We ran SevenNet-l3i5 (machine-learned potential) on PbSc<sub>2</sub>RuO<sub>6</sub> (space group R3, No. 146) (under biaxial strain of +1% in the (0001) plane) and found that its average volume per atom is 13 Å³ per atom. We ran r²SCAN on ordered Zr<sub>2</sub>Se<sub>0.5</sub>S<sub>0.5</sub> (space group P-6m2, No. 187) and found that its average volume per atom is 21 Å³ per atom. When VZn<sub>2</sub>Al (space group C2/m, No. 12) is calculated with r²SCAN, the average volume per atom is 14 Å³ per atom. We ran LDA on KSrBi (space group F-43m, No. 216) and found that its average volume per atom is 41 Å³ per atom.